Within HSE06, natisite-type Na2TiGeO5 is found to have a calculated E_g^dir of 5.51 eV.
Within r²SCAN, KZn4P3 (R-3m) is found to have a calculated band gap of 0.73 eV.
BaGe5 (Imma) was studied in r²SCAN, where its net magnetization equals 0.00 μB/atom.
Y3BiO4Br4 (P4mm) was studied in r²SCAN, where its density ρ equals 5.59 g/cc, its energy relative to competing phases equals 5 meV/atom and its cohesive energy of the solid equals 5.34 eV/atom.
KPrO2 (R-3m) was studied in HSE06 (remark: 4f levels left out), where its calculated band gap equals 5.08 eV.
Mn4FeP3 (P6322) was studied in PBE, where its largest atomic magnetic moment equals 1.48 μ_B, its saturation magnetization equals 0.00 T and its modulus of the electron spin polarization P(E_F) equals 0.0 %.
α-Hg3S2Cl2 (I213) was studied in r2SCAN+rVV10, where its ΔH_f equals -0.56 eV/atom.
CuBr2 (C2/m) was studied in r²SCAN, where its net magnetization equals 0.00 μB/atom.
Sr2Co2GaC (Immm) was studied in r²SCAN, where its calculated band gap equals 0.00 eV.
LaIr3Sn4 (P4/mmm) (spin polarisation off) was studied in r²SCAN, where its ΔH_f equals -0.46 eV/atom.
KAlTiO4 (I-4) was studied in r²SCAN, where its volume per atom equals 17.4 Å3/atom.
LiBC2N4 (Pc) was studied in HSE06, where its calculated E_g^dir equals 7.03 eV.